Simulation summary

r²SCAN run on cubic Laves phase CaNi2, (311) face finished: E_surf = 1.2 J m⁻²
r²SCAN run on MnCo3Si4 [R3] finished: magnetic moment = 0.3 μ_B/atom
r2SCAN+rVV10 run on C4P2F12 [P2_1/c], (11-2) face finished: E_surf = 0.1 J m⁻²
r²SCAN run on RbTlSe3 [Cmc2_1], (001) face finished: E_surf = 0.2 J m⁻²
r²SCAN run on YVO3 [Pnma], neutral Y vacancy, Y-rich finished: energy of formation = 5.9 eV
GGA-PBEsol run on FeSi-type rhenium monosilicide, (201) face finished: E_surf = 2.7 J m⁻²
r²SCAN run on Cr4SiS8 [F-43m] finished: elongation of the equilibrium morphology = 1, flatness of the Wulff construction = 1, ⟨γ⟩_Wulff = 0.363 J m⁻², energy of formation of a 5 nm nanocrystal = -0.871 eV atom⁻¹, Wulff crystal sphericity = 0.82
r²SCAN run on Cu4In3AlSe8 [P1] finished: magnetic moment = 0.0 μ_B/atom